Calculated properties

[PBE0-D3(BJ)//ωB97X-D3(BJ)] SO2F + F channel of gas-phase SO2F2 dissociation (remark: not checked against measurements): energy required to break the bond at T = 0 K = 4.37 eV
[r²SCAN] a-InGaZnO (In:Ga:Zn = 3:2:1), O atom (bonded to 2 In and 2 Ga; 3.98 Å from the defect) at an O vacancy holding one H (charge -1; as H on metal; the missing O was bonded to 3 In and 1 Ga; nearest metals Ga at 1.6 Å, In at 1.7 Å, In at 2.3 Å, In at 2.5 Å and Ga at 3.7 Å) (remark: not checked against measurements; a learned potential made the glass; it may ionize in a larger cell; metals trap two of the electrons, and in HSE06 such forms are almost never as stable as charge +1; without the cell's charged background, about 0.2 eV higher per unit of positive charge; with the core hole its sign may differ): O 1s binding energy shift in the initial-state approximation, relative to the O mean in the pristine film = 0.31 eV, defect-induced initial-state shift in the O 1s binding energy of the same atom = -0.12 eV
[PBEsol on r2SCAN geometries] copper (Cu) (Fm-3m), substitutional Mo on the Cu site at the (111) intrinsic stacking fault (remark: not checked against measurements): E_seg at the site nearest the fault plane, negative for binding = 0.057 eV, segregation energy at the lowest-energy site near the fault (negative = bound) = -0.016 eV
[HSE06] zinc-blende indium phosphide (F-43m), Fe_In (remark: this method missed its lab check on levels): zero-phonon transition energy for electron capture by the q = 0 defect = 0.84 eV, reorganization energy for electron capture by the q = 0 defect = 0.15 eV, average phonon energy for electron capture in charge state 0 = 32 meV, lower limit on the Huang–Rhys factor for electron capture by a center of charge 0 = 4.7, classical NMP barrier (e⁻ capture, initial charge state 0) = 0.77 eV, peak photon energy emitted if electron capture by the 0 charge state is radiative = 0.68 eV
[r²SCAN] zinc-blende gallium arsenide (F-43m), v_Ga, net spin moment: 2 μB for charge -1, 1 μB for charge -2 (remark: such values missed their lab check): emission linewidth at 0 K for hole capture by the -2 charge state = 0.08 eV
[r2SCAN-D4//ωB97X-D3(BJ)] the gas-phase dissociative ionization e⁻ + MnMe(CO) → Mn(CO) + CH3⁺ + 2 e⁻ (remark: not checked against measurements; a structure keeps a stray imaginary mode; a ligand is only loosely held, with no true bond): thermochemical threshold at 0 K = 12.98 eV
[r2SCAN+rVV10] (La, W) co-doped monoclinic HfO2 (P21/c) with 6.25% La and 3.12% W on the cation sites, stress-free, Hf29La2WO64 SQS supercell, one configuration: ECN of La = 6.6, average bond distance of La to its bonded neighbors = 2.349 angstrom, ECN of Hf = 6.7, average bond distance of Hf to its bonded neighbors = 2.129 angstrom, ECN of W = 6.0, average bond distance of W to its bonded neighbors = 1.958 angstrom
[r²SCAN] tantalum nitride (TaN) (P-6m2), self-supporting film (orientation (0001), thickness 0.43 nm), 3 atomic planes, top and bottom surfaces terminated by tantalum (remark: magnetic here, unlike the bulk, perhaps spuriously): separation of atomic planes 1 and 2 from the top after relaxation = 1.439 angstrom, separation of atomic planes 2 and 3 from the top after relaxation = 1.439 angstrom